Crystal & Space group & System & Theory & Smallest-magnitude principal value of the ¹³C hyperfine tensor [MHz] & Principal ¹³C hyperfine coupling constant of intermediate magnitude [MHz] & Largest-magnitude principal component of the carbon-13 HFC tensor [MHz] & Core spin-polarisation contribution to the ¹³C Fermi contact term [MHz] \\
\hline
C & Fd-3m & Cu on C's site, charge -2, spin 1/2, about Cs symmetry, nucleus: C with 4 C at 1.53 to 1.55 Å, 3.96 Å from the atom with the most spin, mean of 2 alike & HSE06 & 21.5 & 21.6 & 29.8 & -2.47 \\
4H-SiC & - & V$_\text{Si}$–F$_\text{i}$, 4H polytype, charge -2, spin 1/2, on the quasi-cubic site of Si, about Cs symmetry, nucleus: C with 3 Si at 1.82 to 1.83 Å, with the most spin & HSE06 & 33.8 & 33.9 & 217 & -70.6 \\